{"formula": "NiAg2Cu4", "sg": "R3m", "case": "at 10 gigapascals", "xc": "PBEsol", "electronic density of states near the Fermi level (within about 0.2 eV) [states/eV per atom]": 0.426, "largest atomic spin magnetic moment [μB]": 0.000}
{"formula": "Au8In", "sg": "I4/mmm", "case": "lattice fixed to that of Pd8In", "xc": "MS-B86bl", "remark": "doubtful", "electronic density of states near the Fermi level (within about 0.2 eV) [states/eV per atom]": 0.299}
{"formula": "Hf2TiTe6", "sg": "C2/m", "xc": "LDA", "electronic density of states near the Fermi level (within about 0.2 eV) [states/eV per atom]": 0.358}
{"formula": "Mg2HfZrSb4", "sg": "P2/m", "xc": "r²SCAN", "electronic density of states near the Fermi level (within about 0.2 eV) [states/eV per atom]": 0.232}
{"formula": "Mn3Ga2Si", "sg": "Cmmm", "case": "lattice fixed to that of Mn3Al2Si", "xc": "LDA", "electronic density of states near the Fermi level (within about 0.2 eV) [states/eV per atom]": 0.635, "spin polarization P close to the Fermi level [%]": -37.30, "largest atomic spin magnetic moment [μB]": 2.168}
{"formula": "MgYIr4", "sg": "F-43m", "xc": "r²SCAN", "electronic density of states near the Fermi level (within about 0.2 eV) [states/eV per atom]": 0.874, "Hill-averaged shear modulus G_H [GPa]": 61.11, "E_VRH [GPa]": 167.4, "C11 [GPa]": 256.0, "C12 [GPa]": 192.9, "C44 [GPa]": 94.87}
{"formula": "monoclinic Pt3Si", "xc": "HSEsol", "electronic density of states near the Fermi level (within about 0.2 eV) [states/eV per atom]": 0.140}
{"formula": "SnMoSe4", "sg": "C2/m", "xc": "LDA", "electronic density of states near the Fermi level (within about 0.2 eV) [states/eV per atom]": 0.628}
{"formula": "RhNi3Cu4", "sg": "I4/mmm", "xc": "r2SCAN+rVV10", "electronic density of states near the Fermi level (within about 0.2 eV) [states/eV per atom]": 1.177, "spin polarization P close to the Fermi level [%]": -70.91, "largest atomic spin magnetic moment [μB]": 0.728}
{"formula": "CoNi7", "sg": "P-6m2", "xc": "LDA", "electronic density of states near the Fermi level (within about 0.2 eV) [states/eV per atom]": 1.662, "spin polarization P close to the Fermi level [%]": -79.49, "Hill-averaged shear modulus G_H [GPa]": 97.81, "E_VRH [GPa]": 260.1, "C11 [GPa]": 409.7, "C12 [GPa]": 190.8}
{"formula": "Ti4InSiC2", "sg": "P-6m2", "xc": "MS1", "electronic density of states near the Fermi level (within about 0.2 eV) [states/eV per atom]": 0.386}
{"formula": "PtIrGeSi", "sg": "Pm", "xc": "BLYP", "electronic density of states near the Fermi level (within about 0.2 eV) [states/eV per atom]": 0.178}
{"formula": "MgLa3Ce3Sn", "sg": "P-4m2", "xc": "PBEsol", "electronic density of states near the Fermi level (within about 0.2 eV) [states/eV per atom]": 2.798, "spin polarization P close to the Fermi level [%]": 38.12, "largest atomic spin magnetic moment [μB]": 0.786}
{"formula": "NbNi2Al3", "sg": "P4/mmm", "xc": "HSE06", "electronic density of states near the Fermi level (within about 0.2 eV) [states/eV per atom]": 0.258}
{"formula": "LaZn2GaAl", "sg": "Imm2", "case": "+1% (001) biaxial strain, out-of-plane dimension fixed", "xc": "AM05", "electronic density of states near the Fermi level (within about 0.2 eV) [states/eV per atom]": 0.299}
{"formula": "WIrO4", "sg": "Cmmm", "case": "+1% (100) biaxial strain", "xc": "LDA", "electronic density of states near the Fermi level (within about 0.2 eV) [states/eV per atom]": 0.286, "strain energy [meV/atom]": 4.614, "average in-plane stress (σ_xx + σ_yy)/2 (tensile > 0) [GPa]": 6.647}